First-principles data

crystal & space group & system & functional & remark & result \\
\hline
CaMo$_2$O$_4$ & I4$_1$/amd, no. 141 & - & PBEsol+DMFT & - & theoretical band gap 0.00 eV \\
K$_2$CuBi & Cmcm, no. 63 & - & HSE & - & volume 34.8 Å³ per atom \\
Ti$_2$MnB$_6$ & R$\bar{3}$m, no. 166 & - & PET-OMat-S (machine-learned potential) & - & formation energy -0.75 eV per atom \\
Au$_5$Ag & P$\bar{6}$m2, no. 187 & - & vdW-DF & - & theoretical band gap 0.00 eV \\
TaMoAs2 & Imm2 & - & SCAN+rVV10 & - & density of states within about 0.2 eV of the Fermi level 0.332 states/eV per atom; mean Fermi velocity 5.095 10⁵ m/s \\
W$_2$SnS$_3$Se$_3$ & Cm, no. 8 & - & PET-OMat-S+D3(BJ) (machine-learned potential) & without LO-TO splitting & highest zone-center phonon 353 cm⁻¹ \\
SiC & C2/m & -3.6% uniaxial strain along [100], other dimensions held & OFR2 & - & energy relative to the unstrained cell 20.64 meV/atom; uniaxial stress, positive in tension -16.65 GPa \\
barium metatantalate & P4/mmm, no. 123 & - & TM & - & volume 14.2 Å³ per atom \\
TiTa$_2$AlC$_2$ & P6$_3$/mmc, no. 194 & - & GGA-PBEsol & - & volume 12.7 Å³ per atom \\
LiY$_2$AuO$_2$Te$_2$ & P$\bar{4}$m2, no. 115 & - & r²SCAN & - & formation energy -2.21 eV per atom \\
CaMnCoP$_2$ & I$\bar{4}$m2, no. 119 & - & HSE & - & formation energy -0.43 eV per atom \\
Mg2ScSn & P4/mmm & - & PET-OMat-S (machine-learned potential) & without LO-TO splitting & highest zone-center phonon 264 cm⁻¹ \\
CdScSbTe & R3m, no. 160 & - & GGA-PBEsol & - & volume 34.5 Å³ per atom \\
Ba$_2$CrSbSO$_5$ & I4mm, no. 107 & - & WC & - & largest spin moment on one atom 2.733 μB \\
Zr$_3$Zn$_2$In & P4/mmm, no. 123 & - & r²SCAN & - & density of states within about 0.2 eV of the Fermi level 0.812 states/eV per atom \\
BaInGeH & P3m1, no. 156 & cell parameters taken from SrInGeH & GGA-PBEsol & doubtful: two programs disagree under PBEsol; without LO-TO splitting & highest zone-center phonon 992 cm⁻¹ \\